DFT results

According to DFT (r2SCAN), ruthenium metal in P6₃/mmc, No. 194 (pure shear stress on the (0001) plane in the [11̄00] direction) has a bond length d of the most stretched Ru–Ru pair at a shear strain of 0% of 2.641 Å, a bond length d of the most stretched Ru–Ru pair at a shear strain of 1.4% of 2.659 Å, a bond length d of the most stretched Ru–Ru pair at a shear strain of 3.5% of 2.690 Å, a bond length d of the most stretched Ru–Ru pair at a shear strain of 7% of 2.749 Å, a bond length d of the most stretched Ru–Ru pair at a shear strain of 10.5% of 2.828 Å and a bond length d of the most stretched Ru–Ru pair at a shear strain of 12.2% of 2.878 Å.